Computed values

[r2SCAN+rVV10] CoCp2 adsorbed on bare Ir(111), coverage 0.98 per nm², intact (remark: partly dissociated, with a bond stretched by over 18%): minimum Co-Ir distance between adsorbate Co and surface Ir = 2.48 Å, minimum C-Ir distance between adsorbate C and surface Ir = 2.08 Å, minimum H-Ir distance between adsorbate H and surface Ir = 1.84 Å, maximum adsorption-induced Co–C bond length change = 1.044 Å, largest change in d(C–C) from the free to the adsorbed molecule = 0.104 Å, maximum adsorption-induced C–H bond length change = 0.101 Å